DFT results

[r2SCAN meta-GGA] YAgAl4Ge2 (R-3m, No. 166): ΔE_f = -0.3 eV atom⁻¹
[BEEF-vdW] Mg4Hf2Zr2Cu3AgIn4 (Cmm2, No. 35) (remark: doubtful: it includes the strain energy of another functional's geometry): ΔE_f = 0.0 eV atom⁻¹
[HSE06 hybrid DFT] LiLuF4 (I41/a, No. 88): ΔE_f = -3.9 eV atom⁻¹
[r2SCAN meta-GGA] BaRhIrSn2 (P4/nmm, No. 129): ΔE_f = -0.6 eV atom⁻¹
[r2SCAN meta-GGA] GaAlSb2 (Pca21): ΔE_f = -0.1 eV atom⁻¹
[r2SCAN meta-GGA] Mn3SnN (Cmcm, No. 63) (remark: doubtful: it relaxed to a cell whose proportions differ from the given one's by over 8%): ΔE_f = -0.2 eV atom⁻¹
[r2SCAN meta-GGA] ordered Rb2In0.5Ga2.5 (Imm2, No. 44): ΔE_f = -0.2 eV atom⁻¹
[PET-MAD-S 1.6+D3(BJ) (machine-learned potential)] PNF2 (Cmc21, No. 36): ΔE_f = -2.0 eV atom⁻¹
[r2SCAN meta-GGA] KGaSe2 (C2/c): ΔE_f = -1.1 eV atom⁻¹
[r2SCAN meta-GGA] B2 VTc: ΔE_f = -0.4 eV atom⁻¹
[DFT (PBEsol)] ordered ZnS0.75Te0.125Se0.125 (Pm, No. 6): ΔE_f = -0.7 eV atom⁻¹
[optB88-vdW] SrS2 (C2/c, No. 15) (remark: doubtful: it includes the strain energy of another functional's geometry): ΔE_f = -1.8 eV atom⁻¹
[r2SCAN+D3(BJ)] CaZn3Al (I4mm, No. 107): ΔE_f = -0.2 eV atom⁻¹
[PET-MAD-S 1.6+D3(BJ) (machine-learned potential)] Cs2MgSnTe4 (I-42m, No. 121): ΔE_f = -1.0 eV atom⁻¹
[DFT-LDA] ordered In0.75Ga0.25Sb (Amm2, No. 38): ΔE_f = 0.0 eV atom⁻¹
[HSE06 hybrid DFT] AcOCl (P4/nmm, No. 129): ΔE_f = -3.3 eV atom⁻¹
[PET-OMat-S (machine-learned potential)] HfZrTiPd2Ni2As4 (Pm): ΔE_f = -0.8 eV atom⁻¹
[DFT (PBEsol)] LaLuGa2O6 (R32, No. 155): ΔE_f = -2.7 eV atom⁻¹
[DFT (PBEsol)] Ni2PdSi4 (Cm): ΔE_f = -0.4 eV atom⁻¹
[PET-MAD-S 1.6 (machine-learned potential)] CaCuBi (F-43m, No. 216): ΔE_f = -0.6 eV atom⁻¹
[HSE06 hybrid DFT] Y5Ge6 (Cmmm, No. 65): ΔE_f = -0.9 eV atom⁻¹
[r2SCAN+D3(BJ)] Au7Cu2 (P-62m, No. 189): ΔE_f = 0.0 eV atom⁻¹
[r2SCAN+rVV10] Zr4CuGa (P4/mcc, No. 124): ΔE_f = -0.3 eV atom⁻¹
[HSE06 hybrid DFT] ordered Mo0.5W2.5Si (P-4m2, No. 115): ΔE_f = -0.1 eV atom⁻¹
[LAK] SrGaSiH (P3m1, No. 156) (remark: doubtful: it includes the strain energy of another functional's geometry): ΔE_f = -0.5 eV atom⁻¹
[DFT (PBEsol)] NaSr4B3N6 (Im-3m): ΔE_f = -1.1 eV atom⁻¹
[DFT (PBEsol)] BaSr3S4 (P4/mmm): ΔE_f = -2.2 eV atom⁻¹
[r2SCAN+SOC] Ta2SnSe4 (Imm2, No. 44) (remark: doubtful: it includes the strain energy of another functional's geometry): ΔE_f = -0.7 eV atom⁻¹
[HSE06 hybrid DFT] CaSnZnCdO4 (Pm, No. 6): ΔE_f = -1.6 eV atom⁻¹
[DFT (PBEsol)] Ba8Ir4CuAu3 (R3m, No. 160): ΔE_f = -0.2 eV atom⁻¹
[r2SCAN+SOC] SrIrBN (P4/nmm) (remark: doubtful: it includes the strain energy of another functional's geometry): ΔE_f = -0.9 eV atom⁻¹
[r2SCAN meta-GGA] LaPtSiGe (Amm2): ΔE_f = -1.0 eV atom⁻¹